Simulation summary

InGaZnO4 in P2/m, Li on Zn's site next to Si on Ga's site, Ga and Zn ordered in rows, charge +1, spin 1/2, about C1 symmetry, nucleus: In with 6 O at 2.15 to 2.25 Å, 3.11 Å from the atom with the most spin
functional: DD-PBE0 on HSE06 geometries
remark: the isotropic part lacks core polarization
isotropic hyperfine coupling constant a_iso for ¹¹⁵In: -14.3 MHz
b(¹¹⁵In) (A∥ = a + 2b): -0.54 MHz

bixbyite In2O3 in Ia-3, Cr on In's site, charge 0, spin 3/2, on the In site with 6 O at a mean 2.18 Å, about S6 symmetry, nucleus: In with 6 O at 2.13 to 2.23 Å, 3.31 Å from the atom with the most spin, mean of 6 alike
functional: r2SCAN on HSE06 geometries
remark: the isotropic part lacks core polarization
isotropic hyperfine coupling constant a_iso for ¹¹⁵In: 51.5 MHz
b(¹¹⁵In) (A∥ = a + 2b): 1.08 MHz

alpha-Al2O3 in R-3c, In on Al's site, charge +1, spin 1/2, about C1 symmetry, nucleus: In with 6 O at 1.99 to 2.37 Å, part of the defect, 2.37 Å from the atom with the most spin
functional: r2SCAN on HSE06 geometries
remark: the isotropic part lacks core polarization
isotropic hyperfine coupling constant a_iso for ¹¹⁵In: -160 MHz
b(¹¹⁵In) (A∥ = a + 2b): 4.72 MHz

zinc-blende indium(III) phosphide in F-43m, indium–phosphorus divacancy (V_In–V_P), charge +1, spin 1/2, about Cs symmetry, nucleus: In with 4 P at 2.54 to 2.57 Å, 2.56 Å from the atom with the most spin
functional: HSE06
remark: the isotropic part lacks core polarization
isotropic hyperfine coupling constant a_iso for ¹¹⁵In: -102 MHz
b(¹¹⁵In) (A∥ = a + 2b): -1.84 MHz

diamond cubic elemental silicon, In–vacancy pair (In_Si–V_Si), charge 0, spin 1/2, about C2h symmetry, nucleus: In with 6 Si at 2.85 to 2.87 Å, part of the defect, 2.85 Å from the atom with the most spin
functional: HSE06
remark: sensitive to the k-mesh; the isotropic part lacks core polarization
isotropic hyperfine coupling constant a_iso for ¹¹⁵In: -379 MHz
b(¹¹⁵In) (A∥ = a + 2b): -4.40 MHz